Compound  Space group  Case  Theory  Remark  Result
α-iron tetraphosphide  P2_1/c  calculated at 600 K  r²SCAN  -  intragrain lattice thermal conductivity along a for a grain size of 100 nm 11 W m⁻¹ K⁻¹; phonon thermal conductivity in the b direction inside one 100 nm grain 9.0 W m⁻¹ K⁻¹; intragrain lattice thermal conductivity along c for a grain size of 100 nm 11 W m⁻¹ K⁻¹
Ba2Cu5LaS6  C2/m  -  r²SCAN  -  electronic part of the relative permittivity (ε_el) 7.19; ionic dielectric constant 7.80; RI 2.68; double refraction 0.166; electronic zero-frequency reflectivity R(0) 0.209; electronic polarisability 47.0 Å³ per formula unit
N6Si2Sr5  C2/c  holes  r2SCAN + spin-orbit coupling  -  Seebeck coefficient S at T = 900 K and doping concentration 1e+18 cm⁻³ 710 uV/K; Seebeck coefficient S at T = 900 K and doping concentration 1e+19 cm⁻³ 512 uV/K; Seebeck coefficient S at T = 900 K and doping concentration 1e+20 cm⁻³ 315 uV/K; Seebeck coefficient S at T = 900 K and doping concentration 1e+21 cm⁻³ 132 uV/K
Ge3S4Sr  Pm  -  r²SCAN  signs depend on the cell's orientation  piezoelectric polarisation per unit strain, e31 -0.35 C/m²; piezoelectric polarisation per unit strain, e32 0.78 C/m²; piezoelectric polarisation per unit strain, e33 0.35 C/m²; piezoelectric polarisation per unit strain, e35 0.02 C/m²